Computed values

compound	space group	theory	formation energy [eV/atom]	experiment
Nb3Fe8Sn	No. 156	r²SCAN	-0.02	-
Ti2CoIn	No. 12	r²SCAN	-0.25	-
CdAlCrS4	No. 91	r²SCAN	-1.08	-
Sr5Mg4In4	No. 87	r²SCAN	-0.37	-
Ni5Pt4Cu	No. 12	r²SCAN	-0.11	-
VNi6Si	No. 123	r²SCAN	-0.31	-
La2Zn6In	No. 164	r²SCAN	-0.37	-
ordered Sn0.5Ge0.5Sb	No. 166	r2SCAN+rVV10	0.10	-
Ti6CuZn5	No. 65	r²SCAN	-0.20	-
LiSiF5	No. 15	r²SCAN	-3.34	-
LaNi5In7	Imm2	r²SCAN	-0.23	-
ZrNiCuGa	No. 216	r²SCAN	-0.45	-
Rb2Np3HfO12	No. 166	r²SCAN	-3.02	-
Ti2InB2	Cmmm	r²SCAN	-0.70	-
RbCuCrF6	No. 5	r2SCAN+U	-2.69	-
SrCuZnF6	No. 5	r²SCAN	-2.87	-
silver(I) nitrate phase II	-	r²SCAN	-0.30	formation enthalpy = -124.39 kJ/mol (298.15 K)
SrCaAl	No. 63	r²SCAN	-0.15	-
Lu6FeSb2	No. 189	r²SCAN	-0.58	-
K3NaAg2As2	No. 6	r2SCAN+rVV10	-0.46	-
KMg4AsP2	No. 123	r²SCAN	-0.78	-
BaSb2S4	No. 9	r2SCAN+rVV10	-0.93	-
Zr2PdAu	Pmc21	r²SCAN	-0.62	-
V6ZnAl5	No. 71	r²SCAN	-0.31	-